molybdenum phosphide (MoP) (P-6m2, #187), Fe hopping between interstitial positions / PBEsol on r2SCAN geometries / transition-state iron magnetic moment: 0.34 μB
amorphous In-Ga oxide (In:Ga = 1:1), O atom (bonded to 2 In and 1 Ga at 1.89 to 2.16 Å), defect-free, quenched sample 5 / HSE06 on r2SCAN geometries (remark: such values missed their lab check; a learned potential made the glass) / ¹⁷O quadrupolar coupling constant C_Q: 6.00 MHz
zinc-blende indium phosphide, Mg–Be defect pair (Mg_{In}–Be_{In}), charge 0, Cs symmetry, local vibrational mode: the 5th highest of 11 found about its light atoms, mostly of atoms other than the defect's Be and Mg / r2SCAN (remark: the defect has a further local mode, which wasn't calculated; further local modes may be missing) / fractional contribution to the mode kinetic energy from a P neighbour 2.21 Å away from the Be of the defect: 0.45 / fractional contribution to the mode kinetic energy from a P neighbour 2.24 Å away from the Be of the defect: 0.38 / higher of the kinetic energy distribution (KED) fractions for the 2 phosphorus atoms 2.19 Å from the defect's beryllium: 0.05 / mode KE fraction on one P at 2.19 Å from defect Be (lower of 2 values): 0.05 / proportion of the vibrational mode's kinetic energy localised on the beryllium of the defect: 0.03
F diffusion along the Σ3 (111)[1-10] symmetric tilt grain boundary in fcc Al / PBEsol (remark: the same calculation in r2SCAN missed its lab check) / relative energy of substitutional F, referenced to the most stable F state there: 0.00 eV / relative stability of the F_Al–V_Al pair (energy above the most stable F state there): 0.16 eV / excess energy of F on an interstitial site over the most favorable F configuration there: 0.19 eV
Si vacancy near the interface of a SiO2 layer on 4H-SiC(11-20), 6.8 Å inside the 4H-SiC as measured from interface 1, site with 4 bonds to C / TASK (remark: one site in one model; a metastable level in HSE06; the defect moves or rebonds away from this site; the same calculation in HSE06 missed its lab check) / +1/-1 trap level above the valence band edge of 4H-SiC: 1.40 eV
NH2(ads) → NH(ads) + H(ads) on Ru(10-15) with a preadsorbed NH density of 8.9 nm⁻², surface cell area 1.35 nm² / RPBE//rev-vdW-DF2 (remark: the layer rearranges into a higher form than its reference, and a lower one may exist) / E_a of the reverse step, with the products adsorbed apart as the reference: 0.68 eV
In-Ga-Zn oxide (amorphous, 2:3:1 metal atomic ratio), In atom (neighbours O at 2.13, 2.14, 2.17, 2.25 and 2.30 Å; H at 1.94 Å; nearest metal In at 3.16 Å; 1.94 Å from the defect) at an O vacancy holding one H (charge 0; as H on metal; the missing O was bonded to 3 In; nearest metals In at 2.0 Å, In at 2.1 Å, Ga at 2.4 Å, In at 2.6 Å and Ga at 3.1 Å) / r2SCAN (remark: not checked against measurements; a learned potential made the glass; it may ionize in a larger cell; this method's Ga and In couplings were 30 to 70% too small in two measured radicals; the isotropic part lacks core polarization; this form is never the stable one in HSE06) / ¹¹⁵In isotropic hyperfine coupling constant: 286 MHz / principal hyperfine parameter A_ii of ¹¹⁵In (smallest in magnitude): 275 MHz / ¹¹⁵In A-tensor principal value (middle by absolute value): 275 MHz / ¹¹⁵In A-tensor principal value (largest by absolute value): 308 MHz
α-cristobalite SiO2(101) with OSiMe3 and OH coverages of 2.4 and 2.4 nm⁻², Cl atom (bonded to In; one of 3 alike) of intact adsorbed InCl3, θ = 0.61 nm⁻² / PBEsol ΔSCF on r2SCAN+rVV10 geometries (remark: not checked against measurements; one of several forms of this termination) / Cl 2p3/2 binding energy minus that of Cl bonded to In in gaseous InCl3: -1.97 eV